DFT results

We ran PBE on MgCuPBr in P4/mmm and found that its formation energy is -0.2 eV per atom. When CuNi in P-6m2, #187 (under 2.5 GPa pressure) is calculated with LDA (VWN) (remark: doubtful), the density of states within about 0.2 eV of the Fermi level is 0.875 states/eV per atom and the largest spin moment on one atom is 0.000 μB. When SnSiO4 in P2 (-1.5% uniaxial strain along [010]) is calculated with PBEsol, the theoretical smallest direct gap is 2.150 eV. We ran EAM (force field) on L10 NiFe (-4.5% (001) biaxial strain, out-of-plane dimension fixed) and found that its energy relative to the unstrained cell is 108.6 meV/atom and its mean in-plane stress, positive in tension is -42.59 GPa. When GeSi5N8 in Pm, #6 ((100) plane strained biaxially by -2.4%) is calculated with PBEsol, the theoretical band gap is 4.1 eV. We ran Stillinger-Weber (force field) on Cd3Hg2S3Se2 in R3m, #160 ((0001) plane strained biaxially by -1.5%) and found that its volume is 26 Å³ per atom. We ran PBEsol on FeCoB2 in P21/m, #11 ([100] axis strained uniaxially by +3%) and found that its density of states within about 0.2 eV of the Fermi level is 0.644 states/eV per atom, its spin polarisation near the Fermi level is -67.62 % and its largest spin moment on one atom is 1.083 μB. We ran HSE06@PBE on ZrSi2O6 in C222, #21 (same cell size and shape as GeSi2O6) and found that its theoretical band gap is 6.2 eV.